Calculated properties

| formula | symmetry | functional | spin moment of Mo [μB] |
|---|---|---|---|
| lacunar spinel Mo4GaS8 | F-43m | optB86b-vdW | 0.15 |